GW (G0W0 from PBE) predicts that tetragonal aluminum phosphide (AlP) (#136) (biaxially strained by -1.5% in the (100) plane) has a calculated bandgap of 2.54 eV. When unstrained AlP (F-43m) is measured, the band gap is 2.45 eV (300 K, indirect).
PET-MAD-S 1.6 (machine-learned potential) gives triclinic Br₅ClPbRbSb (#1) a highest zone-center phonon frequency of the computed cell of 197.3 cm-1 and a mixing energy relative to RbPbSbCl₆ and RbPbSbBr₆ in the P312 structure of -0.937 meV per atom.
r2SCAN+SOC gives orthorhombic As₂GaGeRu₄Sr₂ (#38) an E_f of -0.63 eV/atom.
rigid-ion Morse (force field) predicts that davemaoite (calcium metasilicate) (#221) (+2% axial strain along [001] at fixed cross-section) has a lowest optical phonon frequency at Γ (imaginary shown as negative) of 206.5 cm-1.
PBEsol gives orthorhombic tantalum pentoxide (Ta₂O₅) (#59) (biaxially strained by -1% in the (001) plane) (remark: without LO-TO splitting) a highest phonon wavenumber at q = 0 (without LO–TO splitting) of 1024 cm-1.
r²SCAN predicts that orthorhombic SiZn₂ (#71) has an atomic volume of 15.0 Å3/atom.
GAM gives tetragonal La₄O₄Pb₃Zr (#107) an E_f of -1.69 eV/atom.
HSE06 gives cubic AlCoNbNi (#216) (uniaxial strain ε = +2% along [111]) a net spin moment of 0.63 μB/atom.
PBEsol predicts that orthorhombic Bi₂O₅Ti (#36) has an a of 15.75 Å, a lattice constant b of 5.574 Å, a cell length c of 5.500 Å, a volumetric mass density of 7.510 g/cm^3 and a ⟨d_NN⟩ of 1.989 Å.
LDA gives stannite-type Cu₂SiTe₄Zn an atomic volume of 25.4 Å3/atom.
optB88-vdW gives SbAlF6 (R-3) a calculated bandgap of 4.77 eV.
HSE06 gives L12 trinickel aluminide (uniaxial strain ε = -1% along [001]) a lowest optical phonon frequency at Γ (imaginary shown as negative) of 214.6 cm-1.
LDA gives orthorhombic copper germanium selenide (biaxially strained by -0.5% in the (010) plane) a calculated bandgap of 0.00 eV. As measured, unstrained Cu2GeSe3 (Imm2) has a band gap of 0.8 eV (thermal gap).
PBEsol predicts that cubic Laves phase Co₂Zr has an electrical resistivity at 300 K of 42.1 μΩ·cm.
PET-MAD-S 1.6 (machine-learned potential) predicts that RbCl2F (P4/mmm) (+1% uniaxial strain along [100]) has a lowest optical phonon frequency at Γ (imaginary shown as negative) of 64.84 cm-1.
HSE06 predicts that tetragonal GdNSn (#129) (remark: without LO-TO splitting) has a highest phonon wavenumber at q = 0 (without LO–TO splitting) of 525 cm-1.
r²SCAN predicts that monoclinic AlBi₄In₃ (#6) has a calculated bandgap of 0.00 eV.
LDA predicts that tetragonal osmium disilicide (OsSi₂) (#123) has an atomic volume of 14.5 Å3/atom.
r²SCAN gives tetragonal HfMgN₂ (#141) an E_f of -1.77 eV/atom.
r²SCAN predicts that Cs2La2SSe3 (P3m1) has an atomic volume of 35.5 Å3/atom.
HSE06 gives monoclinic Al₃BNP₃ (#8) an atomic volume of 15.5 Å3/atom.
r²SCAN predicts that rhombohedral In₂La₂N₇Sc₃ (#160) has a CBM effective mass of 0.49 m_e.
PBEsol+SOC gives cubic GeIrTa (#216) (biaxially strained by +2% in the (110) plane) a calculated direct band gap of 1.224 eV.
optB88-vdW gives In3AlN4 (P-43m) (+2% biaxial strain in the (001) plane, other dimensions held) a calculated bandgap of 0.36 eV.